First-principles data

With harmonic transition-state theory on optB88-vdW//rev-vdW-DF2, we obtain for SiH3SiH2* → SiH3* + SiH2* on Si-terminated CoSi2(111) (remark: the same calculation in rev-vdW-DF2 missed its lab check on barriers; no saddle was found on the path) a log10 of the backward rate constant in s⁻¹ (300 °C, per site at unit coverages) of 8.9. Calculations on the 99 O atoms in amorphous In-Ga-Zn oxide (In:Ga:Zn = 2:1:1) (defect-free, quenched sample 6) with r2SCAN (remark: not checked against measurements; a learned potential made the glass) yield a mean initial-state O 1s binding-energy shift (of the 3 bonded to 2 Ga and 1 Zn, relative to the mean of all) of 0.38 eV, a mean initial-state O 1s binding-energy shift (of the 15 bonded to 2 In and 1 Ga, relative to the mean of all) of -0.15 eV, a mean initial-state O 1s binding-energy shift (of the 13 bonded to 2 In, 1 Ga and 1 Zn, relative to the mean of all) of 0.05 eV, a mean initial-state O 1s binding-energy shift (of the 4 bonded to 2 In and 1 Zn, relative to the mean of all) of -0.17 eV, a mean initial-state O 1s binding-energy shift (of the 6 bonded to 2 In and 2 Zn, relative to the mean of all) of 0.28 eV and a mean initial-state O 1s binding-energy shift (of the 7 bonded to 3 In, relative to the mean of all) of -0.43 eV. With transition-state theory on rev-vdW-DF2//r²SCAN+rVV10, we obtain for the reaction OH* + aniline → NHPh* + H2O on OH-functionalized 4H-SiC(0001) with one group on each top-layer Si atom (0.98 nm² cell, gas at 10 Pa) (remark: this method missed its lab check on sticking probabilities; a higher saddle may lie on the way; an unconfirmed saddle; on the hexagonally stacked one of this polytype's two terraces; with estimated vibrations) a log10 of the net rate per site in s⁻¹, ignoring competing reactions (150 °C) of -33.2, a log10 of the net rate per site in s⁻¹, ignoring competing reactions (250 °C) of -26.9, a log10 of the net rate per site in s⁻¹, ignoring competing reactions (350 °C) of -22.6 and a log10 of the net rate per site in s⁻¹, ignoring competing reactions (450 °C) of -19.4. Calculations on Sn-doped SrTiO3 perovskite (7 Sn replacing Ti per 8 f.u.) (one quasi-random cell, stress-free, space group P-1) with r²SCAN+rVV10 (remark: not checked against measurements) yield a share of O in the valence band edge of 0.96, a share of O in the conduction band edge of 0.48 and a share of Sn in the conduction band edge of 0.45. With transition-state theory on optB88-vdW//r²SCAN+rVV10 (no better than guessing on published processes), we obtain for the initial uptake of tricarbonyl(trimethylenemethane)ruthenium after the inhibitor acetylacetone (enol) (100 Pa; a layer with a one-molecule gap in each cell wherever it stays) on Cu with native oxide, represented by Cu2O(100) bearing 5.6 bridging OH/nm², compared to a-SiO2 bearing 4.1 OH/nm² (precursor at 10 Pa) (remark: r2SCAN+rVV10 missed its lab check on sticking probabilities; first steps on ideal surfaces, not a film's selectivity; one patch of a glass that a learned potential made; the limits are for a further step that takes 1 s or no time; the reference surface relaxed to a lower form; the slab has a lower form; this approach missed its lab check on selectivity; uptake on oxidised Cu is rough) a lower limit of log10 of the uptake rate on oxidised Cu over that on SiO2 (150 °C) of -11.6, a lower limit of log10 of the uptake rate on oxidised Cu over that on SiO2 (250 °C) of -10.3, a lower limit of log10 of the uptake rate on oxidised Cu over that on SiO2 (350 °C) of -8.6, a upper limit of log10 of the uptake rate on oxidised Cu over that on SiO2 (150 °C) of -7.1, a upper limit of log10 of the uptake rate on oxidised Cu over that on SiO2 (250 °C) of -3.5 and a upper limit of log10 of the uptake rate on oxidised Cu over that on SiO2 (350 °C) of -0.7. Calculations on a C atom (in C2H7N, which has no bond to the surface; bonded to 3 H and N; one of 2 alike) of reacted Zr(NMe2)4 (split into C6H18N3Zr (on Hf and O) and C2H7N (with H from the slab, with no bond to the surface)) on hydroxylated monoclinic HfO2(-111), with 2.3 terminal OH and 2.3 bridging OH per nm² (coverage 0.76 per nm²) with r²SCAN on r²SCAN+rVV10 geometries (remark: other products may be lower) yield a Bader charge of C (ground state) of 0.47 e, a Bader charge of C (with the core hole, counting its charge) of -0.74 e, an adsorbate's gain of Bader electrons with the core hole (which overstates the charge transfer) of 0.09 and a range of the initial-state C 1s shifts over the like atoms (highest less lowest) of 0.22 eV. With RPBE//r²SCAN+rVV10, we obtain for the reaction Ru(dmbd)(CO)3 → Ru(dmbd)(CO)2* + CO* (Ru(dmbd)(CO)3 = tricarbonyl(2,3-dimethylbutadiene)ruthenium) on pristine Co(0001) (0.84 nm² cell) (remark: not checked against measurements) a reaction energy (from the separated reactants to the adsorbed products, with the surface annealed) of -0.67 eV. Calculations on a surface Ga atom (bonded to 3 O, and to O of the adsorbate; 1.2 Å below the adsorbate-free surface's top heavy atom) beside reacted MeOH (split into CH3O (on Ga) and H (on O)) on OH-terminated amorphous InGaZnO4 (6.9 OH nm⁻²) (coverage 0.86 per nm²) with PBEsol ΔSCF on r²SCAN+rVV10 geometries (remark: its lab check passed, but had no case like this; one small patch, and a learned potential made the glass; the surface is metastable, as it has a lower form; its calibration, in a metal, may not carry over; other products may be lower) yield a core-level Ga 2p3/2 binding energy (from the vacuum level of the adsorbate-free surface, calibrated to one measured line) of 1121.86 eV. Calculations on the gas-phase dissociative electron attachment e⁻ + Si(vinyl)F3 → SiF3⁻ + C2H3 with ωB97M-V//ωB97X-D3(BJ) (remark: not checked against measurements) yield a thermochemical threshold energy at 0 K of 2.15 eV. With scalar-relativistic r²SCAN, we obtain for a free pair of neutral sodium and scandium atoms (lowest electronic state found) a highest occupied orbital energy (2.6 Å apart) of -2.64 eV and a highest occupied orbital energy (2.8 Å apart) of -2.64 eV. Calculations on a surface Ru atom (bonded to 6 Al and 4 Ru, and to O and C of the adsorbate; 0.1 Å above the adsorbate-free surface's top heavy atom; one of 2 alike) beside reacted Cr(CO)6 (split into C5CrO5 (on Al and Ru) and CO (on Al and Ru)) on bare RuAl(110) surface (coverage 1.00 per nm²) with PBEsol ΔSCF on r²SCAN+rVV10 geometries (remark: its lab check passed, but had no case like this; its calibration, in a metal, may not carry over; other products may be lower) yield a core-level Ru 3d5/2 binding energy (from the Fermi level, calibrated to one measured line) of 278.91 eV. Calculations on Fe ad-cluster of 5 atoms on Ru(0001) (lowest form found, unreacted with the surface) with r²SCAN+rVV10 (remark: this method missed its lab check; its magnetic state differs between methods) yield a binding energy per atom against isolated adatoms (positive if bound) of 0.17 eV, an energy per atom relative to the bulk metal of 0.35 eV, a binding energy per atom against free atoms (positive if bound) of 4.53 eV and an energy to split into adsorbed clusters of 3 and 2 atoms of 0.45 eV. Calculations on the reaction RhI(CO)2(g) + e⁻ → Rh(CO)2⁺(g) + I⁻(g) + e⁻ with ωB97M-V//ωB97X-D3(BJ) (remark: not checked against measurements; a ground state's spin is unsure) yield a thermochemical threshold energy at 0 K of 7.27 eV. With r²SCAN molecular dynamics, we obtain for the recoil ejection of TiO from the surface of initially bare TiN(100), then modified (N replaced by 2 O: 2.8 per nm²) (kick along the outward normal to the group TiO as a whole, which has 3 Ti-N and 2 Ti-O bonds to the surface and whose Ti lies 1.64 Å below the highest atom, 0.71 nm² cell at 0 K, one trajectory after a recoil of 6.981 eV) a largest displacement in the slab (as the TiO comes clear) of 0.23 Å. Calculations on the gas-phase reaction TaCl4I → TaCl3I + Cl with a collision-limit estimate on PBE0-D3(BJ) (remark: not checked against measurements) yield a log10 of an upper bound on the high-pressure rate constant in s⁻¹ (200 °C) of -20.7, a log10 of an upper bound on the high-pressure rate constant in s⁻¹ (300 °C) of -14.1 and a log10 of an upper bound on the high-pressure rate constant in s⁻¹ (400 °C) of -9.4. With RPBE//rev-vdW-DF2, we obtain for the reaction SiBrN(CH3)2* → N(CH3)2* + SiBr* on Si-terminated TiSi(210) (axes b < c < a) an activation barrier from the adsorbed reactant of 0.85 eV. With r²SCAN+rVV10, we obtain for the reaction MoOF4 → MoF4* + O* on bare Pt(111) (1.07 nm² cell) (remark: not checked against measurements; its electronic state is in doubt) a reaction energy (from the separated reactants to the adsorbed products) of -0.17 eV. Calculations on a W atom (in C4O4W; bonded to 4 C, and to 3 Ir of the surface) of reacted W(CO)6 (split into C4O4W (on Ir) and 2 × CO (on Ir)) on bare Ir(111) surface (coverage 0.98 per nm²) with RPBE ΔSCF on r²SCAN+rVV10 geometries (remark: its lab check passed, but had no case like this; its calibration, in a metal, may not carry over; other products may be lower; less sure for a transition metal in a compound) yield a core-level W 4f7/2 binding energy (from the Fermi level, calibrated to one measured line) of 31.00 eV. Calculations on B bound to the Os vacancy in Al1 Os1 (Pm-3m, #221) (B next to 7 Os and 1 Al, one Al atom moved from its own site to a site of Os, including the vacancy's formation, B taken from B2H6 with release of H2, removed Os referred to the pure element) with PBEsol on rescaled r²SCAN geometries (remark: not checked against measurements) yield a solution energy (without zero-point energy) of 1.75 eV and a solution energy (with zero-point energy from r2SCAN) of 1.37 eV. With HSE06-D3(BJ)//r²SCAN+rVV10, we obtain for the reaction RuCp2 → Ru(C5H5)* + C5H5* (RuCp2 = bis(cyclopentadienyl)ruthenium) on amorphous WO3, OH coverage 4.1 nm⁻² (native WOx model) (1.46 nm² cell) (remark: not checked against measurements; one patch of a glass that a learned potential made) a reaction energy (from the separated reactants to the adsorbed products) of 1.99 eV. Calculations on N on O's site in amorphous In-Ga-Zn oxide (In:Ga:Zn = 2:2:1) (at an O site originally bonded to Ga at 1.82 Å, Ga at 1.86 Å, Zn at 1.95 Å) with HSE06 (remark: a learned potential made the glass; not checked against measurements, and a related check on crystals missed; the RPA puts such levels lower in energy; one site in one model) yield a transition level below conduction band (+1/-1) of 0.53 eV. With transition-state theory on HSE06-D3(BJ)//r²SCAN+rVV10, we obtain for the reaction SiH4(g) + H* → SiH3* + H2(g) (exchange with a surface group; the molecule's H atom bonds to the surface group's H atom, and the rest of the molecule stays on the surface) at a surface P atom on GaP(001)-(2×2), H-covered (one H on each dimer, 1.18 nm² cell) (remark: not checked against measurements) a log10 of the rate of crossing the barrier in s⁻¹ (from the gas at 1 Torr, per free site, 400 °C) of -5.1, a log10 of the rate of crossing the barrier in s⁻¹ (from the gas at 1 Torr, per free site, 550 °C) of -3.6, a log10 of the rate of crossing the barrier in s⁻¹ (from the gas at 1 Torr, per free site, 700 °C) of -2.5, a log10 of the rate constant of crossing the barrier in s⁻¹ (from the adsorbed state, 400 °C) of 1.2, a log10 of the rate constant of crossing the barrier in s⁻¹ (from the adsorbed state, 550 °C) of 3.1 and a log10 of the rate constant of crossing the barrier in s⁻¹ (from the adsorbed state, 700 °C) of 4.4. With RPBE on r²SCAN geometries, we obtain for Ru diffusion by exchange with a vacancy in Al1 C1 Ta2 (P63/mmc, #194) (on Al's site, paired with a vacancy of Al) (remark: not checked against measurements; activation energies built on it missed their lab check) a migration barrier (within the (001) plane) of 0.90 eV and a top of the highest hop in which the guest moves (above the lowest guest-vacancy pair) of 0.90 eV. Calculations on an extra Na atom in amorphous W2C (relaxed from the largest voids, mean over sites) with r2SCAN (remark: not checked against measurements; a learned potential made the glass; the glass settled further at some sites) yield a solution energy (against bulk Na) of 2.39 eV. With LAK on r²SCAN geometries, we obtain for an H atom (of a hydroxyl; nearest O at 1.013 and 1.58 Å; its O has In at 2.17 Å (which has 6 O), In at 2.19 Å (6 O), In at 2.24 Å (6 O)) at interstitial H (charge +1; as a hydroxyl; nearest metals In at 2.4 Å, In at 2.6 Å, In at 2.7 Å, In at 2.7 Å and Ga at 2.9 Å) in amorphous In-Ga oxide (In:Ga = 2:1) (remark: such values missed their lab check, which had only other elements; a learned potential made the glass) a quadrupole coupling C_Q of ²H of 0.162 MHz and a field-gradient asymmetry η of 0.10. Calculations on a Zn atom (bonded to 4 O at 1.90 to 2.06 Å) (the lower in coupling of 2 such) in a-Ga-Zn-O (cation ratio Ga:Zn = 1:5) (defect-free, quenched sample 1) with r²SCAN with semicore states (remark: such values missed their lab check; a learned potential made the glass) yield a quadrupole coupling C_Q of ⁶⁷Zn of -26.5 MHz. With HSE06-D3(BJ)//r²SCAN+rVV10 with a CCSD(T) cluster correction, we obtain for the etch step (*N)3Si(NH2) + HF(g) → (*N)2SiF(NH2) + *NH (HF breaking the Si-N back bond) on a-Si3N4 (NH2 areal density = 4.3 nm⁻², NH areal density = 4.3 nm⁻²) (at the Si that starts bonded to N at 1.72, N at 1.75, N at 1.77 and N at 1.77 Å, whose 1.77 Å bond breaks, 1.16 nm² cell) (remark: r2SCAN+rVV10 missed its lab check on barriers; a higher saddle may lie on the way; its edge-sharing tetrahedra may be unusually reactive; one patch of a glass that a learned potential made; one site of one small amorphous model; the saddle covers only a later part of the step; the surface is metastable, as it has a lower form) an activation barrier (from the adsorbed state) of 1.96 eV and a transition-state energy (relative to the separated reactants) of 1.13 eV. Calculations on F migration by the interstitial mechanism in WN (Pm-3m) (at rest F takes a site of N and pushes that atom out) with PBEsol + harmonic transition-state theory on rescaled r²SCAN geometries and vibrations (remark: not checked against measurements; the lowest interstitial has a host atom off its site, which may take a high barrier to reach; in the undisturbed crystal it would dissolve less, bind to vacancies much more strongly and perhaps move faster; a lower path may have been missed; most of the impurity would be trapped at vacancies, so a measured diffusivity would be lower; reaching this path from the most stable site may cost more) yield a log10 of the diffusivity in m²/s (100 °C) of -66.7, a log10 of the diffusivity in m²/s (400 °C) of -40.1, a log10 of the diffusivity in m²/s (800 °C) of -27.9, an activation energy of diffusion (Arrhenius slope at 400 °C) of 4.40 eV and a log10 of the diffusion prefactor D0 in m²/s (400 °C) of -7.2. With ωB97M-V//ωB97X-D3(BJ), we obtain for the gas-phase dissociative electron attachment e⁻ + iPr → CMe2⁻ + H (parent molecule: isopropyl radical) (remark: not checked against measurements) a thermochemical threshold energy at 0 K of 4.11 eV. Calculations on a F substitutional on N paired with a Ga-site vacancy (FN–VGa) in α-GaN (charge +2, spin 3/2, about Cs symmetry, nucleus: F with 3 Ga at 2.09 to 2.14 Å, part of the defect, 3.56 Å from the atom with the most spin) with r²SCAN on HSE06 geometries (remark: a state with opposed spins is lower; the ground state is unsure; in a test radical the isotropic part was over 25% off the all-electron value) yield an isotropic ¹⁹F hyperfine coupling a of 0.36 MHz and an axial ¹⁹F hyperfine coupling b (A∥ = a + 2b) of 2.57 MHz. With B2GP-PLYP-D3(BJ)//ωB97X-D3(BJ), we obtain for the gas-phase dissociative electron attachment e⁻ + Hdmae → CH2NMe2⁻ + CH2OH (parent molecule: 2-dimethylaminoethanol) (remark: not checked against measurements) a thermochemical threshold energy at 0 K of 3.63 eV. With ωB97M-V//ωB97X-D3(BJ), we obtain for the gas-phase ion-pair formation e⁻ + AlMe2I → AlMe2⁺ + I⁻ + e⁻ (remark: not checked against measurements) a thermochemical threshold energy at 0 K of 6.85 eV.